Simulation summary

Crystal	Case	Method	Remark	Result
Mn/1H-WSe2 free-standing monolayer with two adjacent top-face Se monovacancies (one Mn atom)	saddle-point geometry for through-sheet diffusion	r2SCAN+rVV10	-	z coordinate relative to the sheet's mid-plane -1.96 angstrom; Bader charge of Mn 0.76 e; Hirshfeld spin population of Mn, N↑ − N↓ 3.42 Bohr magnetons; total magnetic moment 3 Bohr magnetons; nearest-neighbour Mn–Se distance 2.28 angstrom; nearest-neighbour Mn–W distance 2.31 angstrom
one Ni atom on free-standing monolayer GaS with one S vacancy in the upper face	at its deepest site	r2SCAN+rVV10	-	z coordinate relative to the sheet's mid-plane 0.51 angstrom; Bader charge of Ni -0.59 e; Hirshfeld spin population of Ni, N↑ − N↓ 0.00 Bohr magnetons; total magnetic moment 0 Bohr magnetons; nearest-neighbour Ni–Ga distance 2.22 angstrom
Ir adatom on a free-standing GaS monolayer containing a single top-layer S vacancy	at the site with the largest binding energy	r2SCAN+rVV10	-	z coordinate relative to the sheet's mid-plane 0.62 angstrom; Bader charge of Ir -1.28 e; Hirshfeld spin population of Ir, N↑ − N↓ 0.39 Bohr magnetons; total magnetic moment 1 Bohr magnetons; nearest-neighbour Ir–Ga distance 2.35 angstrom
Ag single atom on a free-standing 1H-WSe2 monolayer with a single O-for-Se substitution in the top Se layer	adsorbed state for incidence from below	r2SCAN+rVV10	this method missed its lab check	z coordinate relative to the sheet's mid-plane -3.84 angstrom
single Co atom on freestanding 1T-TiS2 monolayer with one S vacancy in the top S layer	saddle-point geometry for through-sheet diffusion	r2SCAN+rVV10	-	z coordinate relative to the sheet's mid-plane 0.63 angstrom; Bader charge of Co 0.52 e; Hirshfeld spin population of Co, N↑ − N↓ 1.84 Bohr magnetons; total magnetic moment 1 Bohr magnetons; nearest-neighbour Co–S distance 2.40 angstrom; nearest-neighbour Co–Ti distance 2.43 angstrom
one Ru atom on free-standing monolayer 1H-WSe2 with a vacancy of one W and three of its Se neighbours (cut from the upper face)	at the transition state for passing through	r2SCAN+rVV10	-	z coordinate relative to the sheet's mid-plane -0.13 angstrom; Bader charge of Ru 0.05 e; Hirshfeld spin population of Ru, N↑ − N↓ 0.70 Bohr magnetons; total magnetic moment 0 Bohr magnetons; nearest-neighbour Ru–Se distance 2.32 angstrom; nearest-neighbour Ru–W distance 2.58 angstrom